{"formula": "amorphous InGaZnO₄ with a low mass density of 4.75 g cm⁻³", "case": "Ga atom (bonded to 4 O; 3.70 Å from the defect) at an O vacancy (charge +2; the missing O was bonded to 1 In and 2 Zn; nearest metals In at 2.3 Å, Zn at 2.5 Å, Zn at 2.8 Å, Ga at 3.2 Å and Ga at 3.4 Å)", "xc": "HSE06 on r²SCAN geometries", "remark": "such values missed their lab check; a learned potential made the glass; the sign means little, as η is near 1", "⁷¹Ga quadrupole coupling constant (C_Q) [MHz]": 14.1}
{"formula": "amorphous In-Ga-Zn oxide (In:Ga:Zn = 1:2:1)", "case": "Ga atom (with a share of the trapped electrons; neighbours O at 2.02, 2.06 and 2.12 Å; nearest metal Ga at 2.85 Å; 3.99 Å from the defect) at interstitial H (charge -1; as a hydroxyl; nearest metals Zn at 2.4 Å, Ga at 2.5 Å, Zn at 2.6 Å, Ga at 2.7 Å and Zn at 2.7 Å)", "xc": "r2SCAN meta-GGA", "remark": "such values missed their lab check; a learned potential made the glass; it may ionize in a larger cell; metals trap two of the electrons, and in HSE06 such forms are almost never as stable as charge +1", "⁷¹Ga quadrupole coupling constant (C_Q) [MHz]": -20.4, "quadrupolar asymmetry": 0.70}
{"formula": "amorphous form of Ga₂O₃", "case": "Ga atom (bonded to 4 O; 2.68 Å from the defect) at an O vacancy holding two H (charge 0; as two H on metals; the missing O was bonded to 3 Ga; nearest metals Ga at 1.6 Å, Ga at 1.8 Å, Ga at 2.7 Å, Ga at 2.8 Å and Ga at 3.4 Å)", "xc": "LAK on r²SCAN geometries", "remark": "such values missed their lab check; a learned potential made the glass; the sign means little, as η is near 1", "⁷¹Ga quadrupole coupling constant (C_Q) [MHz]": 5.6}
{"formula": "amorphous oxide with a metal composition of In:Ga:Zn = 1:3:2", "case": "Ga atom (bonded to 4 O at 1.82 to 1.86 Å) (the lower in coupling of 2 such), pristine, quenched model 4", "xc": "HSE06 on r²SCAN geometries", "remark": "such values missed their lab check; a learned potential made the glass", "⁷¹Ga quadrupole coupling constant (C_Q) [MHz]": 8.6}
{"formula": "amorphous Ga-Zn oxide (Ga:Zn = 2:1)", "case": "Ga atom (bonded to 4 O; 3.27 Å from the defect) at interstitial H (charge -1; as H on metal; nearest metals Ga at 1.6 Å, Zn at 1.8 Å, Ga at 2.9 Å, Ga at 3.2 Å and Zn at 3.2 Å)", "xc": "r2SCAN meta-GGA", "remark": "such values missed their lab check; a learned potential made the glass; usually not the lowest form at this charge; includes a lasting rearrangement of the glass", "⁷¹Ga quadrupole coupling constant (C_Q) [MHz]": 18.3, "quadrupolar asymmetry": 0.66}
{"formula": "amorphous oxide with a metal composition of In:Ga:Zn = 2:1:1", "case": "Ga atom (bonded to 4 O at 1.80 to 1.89 Å), pristine, quenched model 4", "xc": "LAK on r²SCAN geometries", "remark": "such values missed their lab check; a learned potential made the glass", "⁷¹Ga quadrupole coupling constant (C_Q) [MHz]": -19.1}
{"formula": "amorphous In-Ga oxide (In:Ga = 1:5)", "case": "Ga atom (bonded to 4 O at 1.82 to 1.87 Å) (the lower in coupling of 2 such), defect-free, quenched sample 1", "xc": "LAK on r²SCAN geometries", "remark": "such values missed their lab check; a learned potential made the glass", "⁷¹Ga quadrupole coupling constant (C_Q) [MHz]": -14.1}
{"formula": "amorphous indium-gallium oxide (1:1 In:Ga)", "case": "Ga atom (bonded to 4 O; 3.02 Å from the defect) at interstitial H (charge -1; as H on metal; nearest metals Ga at 1.6 Å, In at 1.9 Å, Ga at 2.7 Å, In at 2.9 Å and Ga at 3.0 Å)", "xc": "LAK on r²SCAN geometries", "remark": "such values missed their lab check; a learned potential made the glass; usually not the lowest form at this charge", "⁷¹Ga quadrupole coupling constant (C_Q) [MHz]": -20.9}
{"formula": "amorphous oxide with a metal composition of In:Ga:Zn = 1:4:1", "case": "Ga atom (bonded to 5 O at 1.91 to 2.12 Å), pristine, quenched model 2", "xc": "HSE06 on r²SCAN geometries", "remark": "such values missed their lab check; a learned potential made the glass", "⁷¹Ga quadrupole coupling constant (C_Q) [MHz]": 8.3}